First-principles data

1. Zr4CuSi (space group P4/mcc): r2SCAN occupation n_4d per Zr atom 3.1, Zr 4d-band center vs. E_F (occupied states) -1.42 eV, occupation n_3d per Cu atom 9.6, Cu 3d-band center vs. E_F (occupied states) -3.47 eV, occupation n_3p per Si atom 3.0, Si 3p-band center vs. E_F (occupied states) -2.94 eV
2. CaScNi2Ga (space group Imm2): r2SCAN occupation n_4p per Ga atom 2.9, Ga 4p-band center vs. E_F (occupied states) -2.63 eV
3. LaFeB (space group P4/nmm): r2SCAN+rVV10 occupation n_5d per La atom 2.2, La 5d-band center vs. E_F (occupied states) -1.85 eV, occupation n_4f per La atom 0.2, La 4f-band center vs. E_F (occupied states) -1.50 eV, occupation n_3d per Fe atom 6.7, Fe 3d-band center vs. E_F (occupied states) -2.69 eV
4. Ca3Y2Pt4 (space group P2_1/c): r2SCAN occupation n_4d per Y atom 1.9, Y 4d-band center vs. E_F (occupied states) -2.65 eV, occupation n_5d per Pt atom 9.3, Pt 5d-band center vs. E_F (occupied states) -3.25 eV
5. AgCuSnTe3 (space group P2_1/m): r2SCAN+rVV10 occupation n_4d per Ag atom 9.8, Ag 4d-band center vs. E_F (occupied states) -4.59 eV, occupation n_3d per Cu atom 9.7, Cu 3d-band center vs. E_F (occupied states) -2.95 eV, occupation n_5s per Sn atom 1.7, Sn 5s-band center vs. E_F (occupied states) -6.49 eV
6. Ni5Se8 (space group F-43m): r2SCAN occupation n_3d per Ni atom 8.6, Ni 3d-band center vs. E_F (occupied states) -2.71 eV, occupation n_4p per Se atom 4.4, Se 4p-band center vs. E_F (occupied states) -3.90 eV
7. Li4PdGeO6 (space group C2): r2SCAN occupation n_4d per Pd atom 7.9, centre of gravity of the occupied Pd 4d states with respect to the top of the valence band -3.54 eV, occupation n_4s per Ge atom 0.6, centre of gravity of the occupied Ge 4s states with respect to the top of the valence band -7.15 eV, occupation n_4p per Ge atom 0.9, centre of gravity of the occupied Ge 4p states with respect to the top of the valence band -4.60 eV
8. ordered Hf0.5Zr1.5Ge (space group Fmm2): r2SCAN occupation n_5d per Hf atom 3.0, Hf 5d-band center vs. E_F (occupied states) -1.49 eV, occupation n_4d per Zr atom 3.1, Zr 4d-band center vs. E_F (occupied states) -1.46 eV, occupation n_4s per Ge atom 1.3, Ge 4s-band center vs. E_F (occupied states) -8.94 eV
9. CoIr6B3 (space group P21/m): r2SCAN occupation n_3d per Co atom 7.6, Co 3d-band center vs. E_F (occupied states) -2.67 eV, occupation n_5d per Ir atom 7.8, Ir 5d-band center vs. E_F (occupied states) -3.98 eV, occupation n_2p per B atom 2.5, B 2p-band center vs. E_F (occupied states) -5.48 eV
10. Pd8Ga2P (space group P4/mmm): r2SCAN occupation n_4d per Pd atom 9.3, Pd 4d-band center vs. E_F (occupied states) -2.90 eV, occupation n_4s per Ga atom 1.2, Ga 4s-band center vs. E_F (occupied states) -6.51 eV, occupation n_4p per Ga atom 2.0, Ga 4p-band center vs. E_F (occupied states) -3.79 eV
11. TiPtGa2 (space group P4/mmm): r2SCAN occupation n_3d per Ti atom 3.0, Ti 3d-band center vs. E_F (occupied states) -1.98 eV, occupation n_5d per Pt atom 8.9, Pt 5d-band center vs. E_F (occupied states) -3.85 eV, occupation n_4s per Ga atom 1.1, Ga 4s-band center vs. E_F (occupied states) -7.11 eV
12. FeIr5In4 (space group P4/mmm): r2SCAN occupation n_3d per Fe atom 6.4, Fe 3d-band center vs. E_F (occupied states) -4.03 eV, occupation n_5d per Ir atom 8.2, Ir 5d-band center vs. E_F (occupied states) -2.63 eV, occupation n_5s per In atom 1.0, In 5s-band center vs. E_F (occupied states) -7.12 eV